a-W$_{48}$Si$_{12}$C$_{40}$ (melt-quenched, atoms at rest) was studied in LDA + Kubo-Greenwood on PBEsol geometries (remark: the same calculation in r2SCAN missed its lab check on glasses; some light atoms bonded to each other; a learned potential made the glass), where its residual electrical resistivity equals 176 μΩ-cm.
Randomly distributed N interstitials in Co (space group P6$_{3}$/mmc) (12.0 per 100 lattice sites, begun with parallel moments, atoms at rest, averaged over directions, two spin channels in parallel) was studied in r2SCAN + Kubo-Greenwood on PBEsol geometries (remark: not checked against measurements; spin mixing could raise it; functionals differ widely on it; this functional tends to overestimate metals' moments), where its residual electrical resistivity equals 98.6 μΩ-cm and its concentration-normalised residual resistivity of the defects equals 8.2 μΩ cm per % of sites.
Within PBEsol + Kubo-Greenwood, randomly distributed substitutional Al on Si sites in NiSi$_{2}$ (space group Fm-3m) (12.1 per 100 lattice sites, or 18% of the Si sites, atoms at rest, averaged over directions) (remark: over 15% unsure, as the sampled cells differ; the extrapolation to zero broadening is over 20% unsure; functionals differ widely on it) is found to have a residual electrical resistivity of 10.2 μΩ-cm and a concentration-normalised residual resistivity of the defects of 0.84 μΩ cm per % of sites.
Within r2SCAN + Kubo-Greenwood on PBEsol geometries, randomly distributed substitutional F on N sites in ZrN (space group Fm-3m) (12.0 per 100 lattice sites, or 24% of the N sites, atoms at rest, averaged over directions) (remark: many defects may have changed form on relaxing) is found to have a residual electrical resistivity of 126 μΩ-cm and a concentration-normalised residual resistivity of the defects of 10 μΩ cm per % of sites.
Within PBEsol + Kubo-Greenwood, randomly distributed substitutional Ir on Rh sites in Rh (space group Fm-3m) (5.8 per 100 lattice sites, atoms at rest, averaged over directions) (remark: the extrapolation to zero broadening is over 20% unsure; may be somewhat high, as the method gives the perfect crystal a resistivity too; spin-orbit coupling, which is left out, would probably raise it) is found to have a residual electrical resistivity of 1.2 μΩ-cm and a concentration-normalised residual resistivity of the defects of 0.21 μΩ cm per % of sites.
Anti-site disordering in Ni$_{3}$Al (space group Pm-3m) (long-range order parameter 0.49, where 1 is ordered and 0 random, begun with parallel moments, atoms at rest, averaged over directions, two spin channels in parallel) was studied in r2SCAN + Kubo-Greenwood on PBEsol geometries (remark: not checked against measurements; spin mixing could raise it; spin-orbit coupling, which is left out, would probably raise it; any ferromagnetism of this host is weak, and may not be real; this functional tends to overestimate metals' moments), where its residual electrical resistivity equals 61.1 μΩ-cm.
Within PBEsol + Kubo-Greenwood, randomly placed interstitial C atoms in CoSi2 (space group Fm-3m) (5.8 per 100 lattice sites, begun on the site that a DFT search chose, atoms at rest, averaged over directions) (remark: not checked against measurements; the interstitials may not be on their most stable site; another site could change it twofold or more) is found to have a residual electrical resistivity of 57.3 μΩ-cm and a concentration-normalised residual resistivity of the defects of 9.9 μΩ cm per % of sites.
Within PBEsol + Kubo-Greenwood, randomly distributed substitutional Sn on Ru sites in Ru (space group P6$_{3}$/mmc) (6.2 per 100 lattice sites, atoms at rest, averaged over directions) is found to have a residual electrical resistivity of 53.5 μΩ-cm and a concentration-normalised residual resistivity of the defects of 8.6 μΩ cm per % of sites.
Within PBEsol + Kubo-Greenwood, randomly distributed substitutional Ni on Si sites in Ni$_{2}$Si (space group Pnma) (6.2 per 100 lattice sites, or 19% of the Si sites, begun with parallel moments, atoms at rest, averaged over directions, two spin channels in parallel) (remark: spin mixing could raise it) is found to have a residual electrical resistivity of 79.5 μΩ-cm and a concentration-normalised residual resistivity of the defects of 13 μΩ cm per % of sites.
Within LDA + Kubo-Greenwood on PBEsol geometries, a-W$_{72}$N$_{18}$O$_{10}$ (melt-quenched, atoms at rest) (remark: the same calculation in r2SCAN missed its lab check on glasses; a learned potential made the glass) is found to have a residual electrical resistivity of 169 μΩ-cm.